DFT results

## missing O atom with N added, near the boundary of amorphous SiO₂ on amorphous InGaZnO₄, 1.3 Å from interface 1 on the amorphous InGaZnO₄ side
r2SCAN results
remark: one site in one model; the glass itself may hold the carrier; the same calculation in HSE06 missed its lab check
(0/-1) charge transition level above the VBM of amorphous InGaZnO₄: 1.31 eV